Within r²SCAN, YAuAl₃ [Pnma] is found to have an interband ε2 (0.5 eV) of 42, an interband ε2 (0.75 eV) of 39, an interband ε2 (1 eV) of 36, an interband ε2 (1.25 eV) of 32, an interband ε2 (1.5 eV) of 28 and an interband ε2 (2 eV) of 28.

Within r²SCAN+rVV10, CaZn₃Sb₃ [P6₃/m] is found to have an interband ε2 (3 eV) of 15 and an interband ε2 (5 eV) of 6.9.

Rh5IrPt6 [Immm] was studied in r²SCAN, where its interband ε2 (0.5 eV) equals 120, its interband ε2 (0.75 eV) equals 72, its interband ε2 (1 eV) equals 54, its interband ε2 (1.25 eV) equals 44, its interband ε2 (1.5 eV) equals 37 and its interband ε2 (2 eV) equals 25.

W₂RuB₂ [Immm] was studied in r²SCAN, where its interband ε2 (0.5 eV) equals 74, its interband ε2 (0.75 eV) equals 59, its interband ε2 (1 eV) equals 42, its interband ε2 (1.25 eV) equals 33, its interband ε2 (1.5 eV) equals 34 and its interband ε2 (2 eV) equals 31.

La₂AgAu₃In₄ [P-4m2] was studied in r²SCAN, where its interband ε2 (3 eV) equals 11 and its interband ε2 (5 eV) equals 6.1.

Within r²SCAN, CaPdPt [Imma] is found to have an interband ε2 (3 eV) of 11 and an interband ε2 (5 eV) of 4.7.

HfRh₃Zn₂ [P-3m1] was studied in r²SCAN, where its interband ε2 (0.5 eV) equals 32, its interband ε2 (0.75 eV) equals 32, its interband ε2 (1 eV) equals 31, its interband ε2 (1.25 eV) equals 28, its interband ε2 (1.5 eV) equals 24 and its interband ε2 (2 eV) equals 20.

Hf₂TaN₄ [Fd-3m] was studied in r²SCAN, where its interband ε2 (3 eV) equals 3.9 and its interband ε2 (5 eV) equals 8.7.